DFT results

Task: estimate the r²SCAN+rVV10 result for CaReBr5Cl [No. 1] (remark: not the ground state; doubtful).
Answer: hole effective mass (harmonic mean over directions) 2.051 m0

Q: What does r²SCAN give for Cs5AuSOSe [P4mm] (remark: doubtful)?
A: The hole effective mass (harmonic mean over directions) is 2.244 m0.

Task: estimate the r²SCAN result for Ba2GaO3Cl [No. 129].
Answer: hole effective mass (harmonic mean over directions) 1.676 m0

Q: What does r²SCAN give for CdHg2BeS4 [No. 8]?
A: The hole effective mass (harmonic mean over directions) is 0.313 m0.

Task: estimate the PBEsol result for RbHgScF6 [P312] (remark: doubtful).
Answer: hole effective mass (harmonic mean over directions) 6.637 m0

Q: What does r²SCAN give for Au3N [No. 221]?
A: The hole effective mass (harmonic mean over directions) is 0.199 m0.

Task: estimate the vdW-DF-C09 result for ScIn2N3 [No. 44].
Answer: hole effective mass (harmonic mean over directions) 1.076 m0

Q: What does LDA give for Ga2AlBN4 [No. 156]?
A: The hole effective mass (harmonic mean over directions) is 0.643 m0.

Task: estimate the PBEsol result for Mg2V2O7 [No. 12].
Answer: hole effective mass (harmonic mean over directions) 2.037 m0, arithmetic mean of the Voigt and Reuss shear moduli 43.27 GPa, Hill-averaged Young's modulus 114.9 GPa, ν_VRH 0.327 and longitudinal sound velocity vl (polycrystalline) 7.159 km s⁻¹

Q: What does PBEsol give for RbK2P [Fm-3m] (remark: doubtful)?
A: The hole effective mass (harmonic mean over directions) is 1.012 m0.

Task: estimate the PBEsol result for Zn7SeTe6 [R3m].
Answer: hole effective mass (harmonic mean over directions) 0.195 m0, arithmetic mean of the Voigt and Reuss shear moduli 24.54 GPa, Hill-averaged Young's modulus 63.57 GPa, elastic modulus C11 89.75 GPa and elastic modulus C12 35.31 GPa

Task: estimate the PBEsol result for CdHgZn2S4 [R3m].
Answer: hole effective mass (harmonic mean over directions) 0.291 m0, arithmetic mean of the Voigt and Reuss shear moduli 22.64 GPa, Hill-averaged Young's modulus 61.07 GPa, elastic modulus C11 98.81 GPa and elastic modulus C12 48.55 GPa

Q: What does r²SCAN+rVV10 give for Ca2MnO3 [P-3m1] (remark: doubtful)?
A: The hole effective mass (harmonic mean over directions) is 1.543 m0.

Q: What does r²SCAN give for Cs2KIrBr6 [No. 225]?
A: The hole effective mass (harmonic mean over directions) is 2.772 m0.

Q: What does rVV10 give for MnNi2O6 [No. 162]?
A: The hole effective mass (harmonic mean over directions) is 3.240 m0, the arithmetic mean of the Voigt and Reuss shear moduli is 43.30 GPa, the Hill-averaged Young's modulus is 109.1 GPa, the elastic modulus C11 is 329.5 GPa, the elastic modulus C12 is 81.02 GPa and the elastic modulus C13 is 22.08 GPa.

Q: What does PBEsol give for K4H4TeSSe2 [No. 8]?
A: The hole effective mass (harmonic mean over directions) is 0.812 m0, the arithmetic mean of the Voigt and Reuss shear moduli is 5.17 GPa, the Hill-averaged Young's modulus is 13.72 GPa, the ν_VRH is 0.326 and the longitudinal sound velocity vl (polycrystalline) is 2.779 km s⁻¹.